Computed values

Calculations on Fe3Co4Ni (space group Amm2, no. 38) with PBEsol yield a volume of 11 Å³ per atom.
Calculations on B replacing Si (site 1 of 2) in GeSi3O8 (space group P2/m, no. 10) (16.7% B) with LDA yield a calculated widest gap near the Fermi level of 3.848 eV and a calculated gap between filled and empty levels of 0.000 eV.